Calculated properties

Within PBE+D3(BJ), Sb<sub>Te</sub> in 1T-titanium(IV) telluride (P-3m1) (1 out of 18) is found to have a lattice parameter a of 3.691 Å, a lattice constant c of 6.339 Å, an avg. dopant–NN distance (3 neighbors) of 2.785 Å and a relative change in volume per atom of -0.838 %.
Experiment gives GaAs (F-43m) a band gap of 1.43 eV (bulk). GaAs (gallium monoarsenide) was studied in PBE+D3(BJ), where its computed electronic band gap equals 0.5 eV.
Within WC, a (001)-oriented monoclinic AuIn<sub>2</sub>Sn<sub>2</sub> surface (C2/m) (12.7 Å thick film) is found to have an average DOS within approximately ±0.2 eV of the Fermi level of 0.493 states/eV per atom.
Within DFT (PBEsol), a (10-10)-oriented trigonal Rb<sub>2</sub>LiRhCl<sub>6</sub> surface (P-3m1) (17.9 Å thick film) is found to have a valence band maximum below the vacuum level of 5.2 eV.
Within DFT (PBEsol), a (100) film of GaAl2As3 (about 8 Å thick ({110} on the underlying cubic axes), with P for the outermost As) is found to have a conduction band minimum below the vacuum level of 4.1 eV.
Within MACE-MPA-0 (machine-learned potential), Ga<sub>Si</sub> (site 7 of 7) in rhombohedral ordered Ge<sub>0.125</sub>Si<sub>0.875</sub> (R3m) (1 out of 28) is found to have an energy of substitution of 0.4 eV.
Neutral Va<sub>Pt</sub> in cubic Ru<sub>3</sub>Pt (Pm-3m) (platinum-rich, 32 atoms/cell) was studied in DFT (PBEsol) (remark: doubtful), where its E<sub>form</sub> equals 3.7 eV.
Within hybrid DFT (HSE06), Ga<sub>W</sub> (site 3 of 4) in monoclinic ordered WS<sub>1.75</sub>Se<sub>0.25</sub> (Pm) (x_Ga = 12.5%) (remark: doubtful: the moment doesn't fit the electron count, so bands are partly filled on this k-mesh) is found to have a computed largest eigenvalue gap in the neighborhood of the Fermi level of 0.556 eV, a computed E<sub>LUMO</sub> − E<sub>HOMO</sub> of 0.000 eV, a net spin magnetisation per cell of 0.746 μB and a highest spin moment of any atom of 0.183 μB.
Experiment gives ZnTe (cubic) an ionisation energy of 5.76 eV (298 K, photoelectric threshold). Within DFT (PBEsol), the (10-10) face of hexagonal ZnTe (zinc telluride) (P6<sub>4</sub>22) (9.9 Å thick film) is found to have a valence band maximum below the vacuum level of 4.8 eV.
Within DFT (PBE), a (11-20)-oriented wurtzite magnesium telluride surface (11.5 Å thick film) is found to have a specific surface energy of 0.3 J m⁻².
Within AM05, the (010) surface of SnGe4Si (Imm2) (6.2 Å film, hydrogen-capped) is found to have a valence band maximum below the vacuum level of 4.4 eV.
Within MACE-MPA-0 (machine-learned potential), monoclinic Ti<sub>3</sub>CoNi<sub>2</sub>GeSi<sub>2</sub> (Pm) is found to have an enthalpy of formation of -0.7 eV atom⁻¹.
An ultrathin sheet of rhombohedral CaCl<sub>2</sub> (calcium dichloride) (R-3m) (1 layer thick) was studied in rev-vdW-DF2, where its conduction band minimum below the vacuum level equals 2.6 eV.
trigonal ordered CdTe<sub>0.125</sub>Se<sub>0.875</sub> (P3m1) was studied in DFT (PBEsol), where its computed electronic band gap equals 0.6 eV.
I<sub>Se</sub> in rock-salt lead monoselenide (x_I = 12.5%) was studied in DFT-LDA, where its lattice parameter a equals 6.107 Å, its avg. dopant–NN distance (6 neighbors) equals 3.186 Å and its relative change in volume per atom equals 3.822 %.
Neutral Pd<sub>i</sub> in trigonal PdTeSe (P3m1) (27-atom host supercell) was studied in DFT (PBEsol), where its average DOS within approximately ±0.4 eV of the Fermi level equals 0.465 states/eV per atom.
Within DFT (PBEsol), Ta<sub>Ti</sub> in anatase (titanium(IV) oxide) (1 out of 10) is found to have an energy of substitution of 0.7 eV.
Within HSE06@PBE, the (11-20) face of rhombohedral YAlO<sub>3</sub> (yttrium monoaluminate) (R-3c) (8.0 Å thick film) is found to have a valence band maximum below the vacuum level of 7.7 eV.
Within HSE06@PBE, a sheet of InGaSSe (Cm) (2 layers) (remark: doubtful) is found to have a conduction band minimum below the vacuum level of 4.1 eV.
As measured, bulk BAs (F-43m) has a smallest direct gap of 4.12 eV (298 K, ellipsometry). Within HSE06@PBE, an ultrathin sheet of trigonal BAs (boron monoarsenide) (P3m1) (3-layer-thick film) is found to have a computed minimum direct band gap of 1.012 eV.
Within HSE03, rhombohedral Y<sub>2</sub>Se<sub>3</sub> (diyttrium triselenide) (R-3m) is found to have a computed minimum direct band gap of 2.747 eV.
C49 TiSi2 (Cmcm) was studied in PW91, where its average DOS within approximately ±0.4 eV of the Fermi level equals 0.282 states/eV per atom.
Heusler VMn2Al (Fm-3m) was studied in DFT (PBEsol) (remark: doubtful), where its average volume per atom equals 12 Å³ per atom.
Within DFT (PBE), a (010)-oriented orthorhombic ordered WGe<sub>0.5</sub>Si<sub>1.5</sub> surface (Amm2) (9.2 Å thick film) (remark: doubtful) is found to have an average DOS within approximately ±0.2 eV of the Fermi level of 0.508 states/eV per atom.
2H-BaCoO3 (P63/mmc) was studied in AM05 (remark: doubtful: it includes the strain energy of another functional's geometry), where its enthalpy of formation equals -2.0 eV atom⁻¹.
Within DFT (PBEsol), Hf2PtNiGe2 (R3m) is found to have a computed electronic band gap of 0.7 eV.
Within DFT (PBE), a (110)-oriented rock-salt magnesium selenide surface (Fm-3m) (5.8 Å thick film) is found to have a valence band maximum below the vacuum level of 4.6 eV.
A sheet of Sb2Te3 (R-3m) (2 layers) was studied in optB88-vdW, where its valence band maximum below the vacuum level equals 5.0 eV.
rhombohedral InAlZnO<sub>4</sub> (R3m) was studied in DFT (r2SCAN), where its computed electronic band gap equals 2.4 eV.
An ultrathin sheet of monoclinic ordered YBiSe<sub>1.5</sub>Te<sub>1.5</sub> (Cm) (2-layer-thick film) was studied in PBE+D3(BJ) (remark: doubtful: the gap is so narrow that the bands may be crossed or inverted), where its computed minimum direct band gap equals 0.363 eV.
orthorhombic MnZnPd<sub>2</sub> (Pmmm) was studied in PET-OMat-S (machine-learned potential), where its average volume per atom equals 15 Å³ per atom.
orthorhombic FePCl (Pmn2<sub>1</sub>) was studied in PBE0, where its computed largest eigenvalue gap in the neighborhood of the Fermi level equals 2.944 eV and its computed E<sub>LUMO</sub> − E<sub>HOMO</sub> equals 2.944 eV.